Calculated properties

Compound & Case & Method & Remark & Result \\
\hline
NH$_{2}$/H-terminated Si(100)-(2×1) (one of each per dimer, all NH$_{2}$ on the same side of the dimer row) & Ta atom (bonded to 5 Cl, and to N of the surface) of intact adsorbed TaCl5, surface coverage 0.85 nm⁻² & r2SCAN on r2SCAN+rVV10 geometries & - & Bader charge on Ta in the ground state 2.56 e \\
bare θ-TaN(0001), ending in Ta & surface Ta atom (bonded to 3 N, and to 2 C, O and Mo of the adsorbate; level with the adsorbate-free surface's top heavy atom) beside reacted Mo(CO)6 (split into C5MoO5 (on Ta) and CO (on Ta)), surface coverage 1.12 nm⁻² & r2SCAN on r2SCAN+rVV10 geometries & the surface is metastable, as it has a lower form; other products may be lower & Bader charge on Ta in the ground state 1.56 e; Bader charge on core-ionised Ta, counting the hole's positive charge 1.08 e \\